MoS2SnTe2 [P-6m2] by rev-vdW-DF2 (remark: without LO-TO splitting) -> top zone-centre optical mode 328 cm^-1
CuGeSr2 [R3m] by r2SCAN -> V/N 33.0 Å^3/atom